Calculated properties

formula & symmetry & case & method & remark & result \\
\hline
CsRhSe$_2$ & R3m & - & GGA-PBEsol & - & enthalpy of formation -0.71 eV/atom \\
YZnP & P-6m2 & - & SevenNet-0 (machine-learned potential) & - & G$_{Hill}$ 11.77 GPa; modulus of elasticity (Hill average) 33.54 GPa; elastic stiffness coefficient c$_{11}$ 92.63 GPa; elastic stiffness coefficient c$_{12}$ 84.09 GPa; elastic stiffness coefficient c$_{13}$ 48.84 GPa; elastic stiffness coefficient c$_{33}$ 116.5 GPa \\
Sc$_2$InGaN$_4$ & Cmmm & - & PET-OMAD-S (machine-learned potential) & - & G$_{Hill}$ 121.7 GPa; modulus of elasticity (Hill average) 301.6 GPa; Poisson's ratio (Voigt–Reuss–Hill average) 0.239; polycrystalline P-wave velocity 7.594 km/s; speed of sound (shear waves, polycrystal) 4.447 km/s; Debye temperature from elastic constants 657.2 K \\
BiGaSeO$_6$ & P312 & - & GGA-PBEsol & - & electron effective mass 0.79 m₀ \\
Rh$_3$In$_4$ & R$\bar{3}$m & - & MACE-MPA-0 (machine-learned potential) & - & G$_{Hill}$ 47.71 GPa; modulus of elasticity (Hill average) 124.5 GPa; elastic stiffness coefficient c$_{11}$ 179.0 GPa; elastic stiffness coefficient c$_{12}$ 80.87 GPa; elastic stiffness coefficient c$_{13}$ 64.78 GPa; elastic stiffness coefficient c$_{33}$ 180.7 GPa \\
SrAlO$_3$ & Pm$\bar{3}$m & - & GGA-PBEsol & - & mean atomic volume 10.9 Å^3/atom \\
Ca$_2$PtNiGe$_2$ & P$\bar{4}$m2 & - & MS-B86bl & - & enthalpy of formation -0.63 eV/atom \\
AgZrZn$_2$ & P4/mmm & - & GGA-PBEsol & - & mean density of states in a window of roughly ±0.2 eV centred on E$_F$ 0.546 states/eV per atom; mean Fermi velocity ⟨v$_F$⟩ 5.830 10⁵ m/s; G$_{Hill}$ 37.27 GPa; modulus of elasticity (Hill average) 100.9 GPa; elastic stiffness coefficient c$_{11}$ 133.4 GPa; elastic stiffness coefficient c$_{12}$ 105.8 GPa \\
Ga$_2$Al$_3$N$_5$ & R3m & - & GGA-PBEsol & - & enthalpy of formation -1.14 eV/atom \\
Ti2NbNi & Cmmm & - & HSEsol & - & mean density of states in a window of roughly ±0.4 eV centred on E$_F$ 0.806 states/eV per atom \\
SrCa3Te3S & Amm2 & - & r²SCAN & - & enthalpy of formation -2.03 eV/atom \\
Cr$_2$GaC & R3m & - & GGA-PBEsol & without LO-TO splitting & ω$_{max}$(Γ) 693 cm^-1 \\
CdZnSeTe & I2$_1$2$_1$2$_1$ & at 2 GPa & HSE & - & lattice parameter a 6.084 Å; unit-cell parameter b 6.096 Å; lattice parameter c 11.99 Å; ρ 5.740 g/cm3; mean NN distance 2.553 Å; minimum first-shell coordination distance d$_{min}$ of Cd 2.663 Å \\
NbHfC & P3m1 & - & PBEsol+DMFT & - & highest long-lived on-site d-electron moment in the paramagnetic (PM) phase 0.109 μ_B; largest instantaneous d-shell magnetic moment 1.687 μ_B; quasi-particle mass in units of the bare band mass 1.051 \\
MgCN$_2$ & R$\bar{3}$m & - & r²SCAN & - & mean atomic volume 10.8 Å^3/atom \\
RbYS$_2$ & P6$_3$/mmc & +0.75% biaxial strain in the (10-10) plane & GGA-PBEsol & without LO-TO splitting & ω$_{max}$(Γ) 305 cm^-1 \\
Cs$_5$CuSb$_2$ & R$\bar{3}$m & - & LDA & - & electron effective mass 0.22 m₀ \\
AuAgCu & Imm2 & - & GGA-PBEsol & - & calculated bandgap 0.00 eV \\
AgAlGeSe$_3$S & P1 & - & r²SCAN & - & highest Gamma-point phonon wavenumber of the calculated cell 414.5 cm^-1; excess enthalpy over a mechanical mixture of I$\bar{4}$ AgAlGeSe$_4$ and I$\bar{4}$ AgAlGeS$_4$ 2.950 meV atom⁻¹ \\
Ce$_2$O$_2$Se & P$\bar{3}$m1 & - & r²SCAN & doubtful: the cell isn't fully relaxed & maximum local spin moment 0.948 μ_B \\
Nb$_2$VC$_3$ & P$\bar{3}$m1 & - & PET-OMAD-S (machine-learned potential) & - & G$_{Hill}$ 156.5 GPa; modulus of elasticity (Hill average) 396.5 GPa; elastic stiffness coefficient c$_{11}$ 479.3 GPa; elastic stiffness coefficient c$_{12}$ 169.5 GPa; elastic stiffness coefficient c$_{13}$ 204.3 GPa; elastic stiffness coefficient c$_{33}$ 435.5 GPa \\
Cs$_4$HgP$_2$ & R$\bar{3}$m & - & PET-OMAD-S (machine-learned potential) & - & lowest zone-center optical phonon frequency (negative if imaginary) 30.22 cm^-1; Tr(κ$_L$)/3 at 300 K 0.644 W/(m·K); phonon thermal conductivity κ$_{ph}$ in the plane normal to c at 300 K 0.661 W/(m·K); c-axis lattice thermal conductivity at 300 K 0.610 W/(m·K); average lattice thermal conductivity of the isotopically pure crystal at 300 K 0.644 W/(m·K) \\
HfNbBN & R3m & - & HSE & - & mean atomic volume 12.0 Å^3/atom \\
Ti$_2$NbTa$_3$N$_6$ & R3 & on the lattice of Ti2NbMo3N6 & r²SCAN & - & mean density of states in a window of roughly ±0.4 eV centred on E$_F$ 0.358 states/eV per atom \\